[r²SCAN] dangling bond of As3≡Ga• type near the In0.5Ga0.5As(110)/Al2O3 interface, 1.2 Å into the In0.5Ga0.5As from interface 1, the upper (110) face of In0.5Ga0.5As against Al2O3, total charge 0, reaction: Ga-H + H′2 → Ga-H′ + HH′ (remark: one path at one site in one model; not checked against measurements): energy of the initial state with respect to a lone neutral passivated site and a free H2 molecule = 0.59 eV, E(TS) w.r.t. isolated passivated site (q = 0) + gas-phase H2 = 1.29 eV, energy of the final state with respect to the neutral passivated site alone and a free H2 molecule = 0.10 eV